First-principles data

Task: estimate the r2SCAN meta-GGA result for Tb2InGe2(110) surface [P4/mbm].
Answer: workfunction 3.54 eV

Task: estimate the HSE06 hybrid DFT result for zinc-blende BeS [F-43m].
Answer: computed direct gap Eg^dir 6.79 eV

Q: What does r2SCAN+U give for V2O5 [C2/m]?
A: The shear modulus μ is 35 GPa and the modulus of elasticity is 88 GPa.

Task: estimate the r2SCAN meta-GGA result for ThNb3O6(0001) surface [P6322].
Answer: E_surf 1.38 J/m2

Q: What does r2SCAN meta-GGA give for TiB2O5(100) surface [Amm2]?
A: The E_surf is 0.24 J/m2.

Q: What does r2SCANh give for SrAg2O4 [I41/a]?
A: The E_form is -1.03 eV per atom.

Task: estimate the r2SCAN meta-GGA result for MgAl3Si6 [Pmma].
Answer: D_calc 2.39 g/cm³, ΔE vs. competing phases 114 meV/atom, cohesive energy per atom 3.97 eV per atom and density of states at the Fermi energy 0.19 per eV per atom

Task: estimate the r2SCAN meta-GGA result for the (021) surface of V3B8 [Fmmm].
Answer: E_surf 2.85 J/m2

Task: estimate the r2SCAN meta-GGA result for La4O5Te [P-3m1].
Answer: total magnetic moment per atom 0.00 Bohr magnetons per atom

Task: estimate the r2SCAN+rVV10 result for CH2B3N3 [Pmm2].
Answer: D_calc 2.01 g/cm³, ΔE vs. competing phases 12 meV/atom and cohesive energy per atom 6.07 eV per atom

Q: What does r2SCAN+rVV10 give for AlHf4S8 [F-43m]?
A: The bulk modulus B0 is 79 GPa.

Q: What does r2SCAN+rVV10 give for Mg2Zr3N5 [C2/m]?
A: The total magnetic moment per atom is 0.00 Bohr magnetons per atom.

Task: estimate the Boltzmann equation in PET-MAD, on a structure that the potential relaxed and DFT didn't result for CsCuO [Cmcm] (temperature: 300).
Answer: relative coherence contribution to the lattice thermal conductivity at 300 K (BTE, machine-learned potential) 10.81 %, four-phonon scattering fraction for heat-carrying phonons at 300 K (BTE, MLIP) 21.4 %, thermal-conductivity-weighted median phonon mean free path at 300 K from the BTE with a machine-learning interatomic potential 2.9 nm, phonon thermal conductivity along a at 300 K from the BTE with MLIP force constants 0.81 W m-1 K-1, κL along b at 300 K (BTE, MLIP) 0.52 W m-1 K-1 and κL,c(300 K) from MLIP + phonon BTE 1.94 W m-1 K-1

Task: estimate the r2SCAN+rVV10 result for CuTe [P4/nmm].
Answer: computed energy band gap 0.00 eV

Task: estimate the r2SCAN+rVV10 result for In4AsP3 [P63mc].
Answer: E_form -0.35 eV per atom

Task: estimate the r2SCAN meta-GGA result for TeO2 [Pnma].
Answer: computed energy band gap 3.45 eV
In the lab, TeO2 (P41212) shows an optical gap of 3.5 eV.

Q: What does r2SCAN meta-GGA give for Re6RuOs [Pmm2]?
A: The volume per atom is 14.5 A^3/atom.

Task: estimate the r2SCAN+D4 result for Nb3TeI7 [P63mc].
Answer: E_form -0.68 eV per atom

Q: What does r2SCAN meta-GGA give for Y2CS [R-3m] (carriers: holes, per-atom: 0.05)?
A: The r2SCAN superconducting transition temperature at a doping of 0.05 holes per atom is 0.0 K, the anisotropic Tc at a doping of 0.05 holes per atom (r2SCAN) is 0.0 K, the electron-phonon coupling strength calculated with r2SCAN at a hole concentration of 0.05 per atom is 0.23 and the r2SCAN ωln for hole doping of 0.05 per atom is 25.7 meV.

Q: What does r2SCAN meta-GGA give for Ti3Ag5Au2C2(0001) surface [P-3m1]?
A: The E_surf is 0.89 J/m2.

Q: What does r2SCAN0 give for Sr3SiO5 [P4/ncc]?
A: The computed energy band gap is 6.81 eV.

Q: What does HSE06 hybrid DFT give for Ag3Ir5S9 [C2/m]?
A: The volume per atom is 18.9 A^3/atom.

Q: What does r2SCAN+rVV10 give for GeSe2 [P42/nmc]?
A: The volume per atom is 25.6 A^3/atom.

Q: What does r2SCAN meta-GGA give for Zn2BiSb3 [P21/c]?
A: The largest eigenvalue of κ_lat (r2SCAN, phonon BTE, T = 300 K) is 6.32 W m-1 K-1.

Q: What does r2SCAN meta-GGA give for GaP [R3m]?
A: The D_calc is 4.13 g/cm³, the ΔE vs. competing phases is 6 meV/atom and the cohesive energy per atom is 3.63 eV per atom.
Experimentally, GaP (F-43m) has a cohesive energy of 3.591 eV per atom (298 K). Experimentally, GaP (zinc blende, F-43m) has a density of 4.138 g/cm³.

Task: estimate the optB86b-vdW result for (NH4)2BiTeF3 [P3m1].
Answer: total magnetic moment per atom 0.00 Bohr magnetons per atom

Q: What does r2SCAN meta-GGA give for Cs2SnBr2F2 [Pnma]?
A: The total magnetic moment per atom is 0.00 Bohr magnetons per atom.

Task: estimate the r2SCAN meta-GGA result for the (10-17) surface of Cu5Al9TiS20 [R-3m].
Answer: E_surf 0.59 J/m2

Q: What does r2SCAN meta-GGA give for Sc4N3 [R-3m]?
A: The E_form is -1.87 eV per atom.

Task: estimate the r2SCAN meta-GGA result for NiPtO3(01-12) surface [R3c] (remark: may be polar).
Answer: E_surf 1.48 J/m2

Q: What does r2SCAN meta-GGA give for K2NaTlZn6O8 [P21] (temperature: 300)?
A: The c-axis phonon thermal conductivity κph at T = 300 K (Boltzmann transport equation, r²SCAN meta-GGA) is 1.38 W m-1 K-1.

Q: What does r2SCAN+rVV10 give for In2Al2SnTe4 [P-4]?
A: The E_form is -0.38 eV per atom.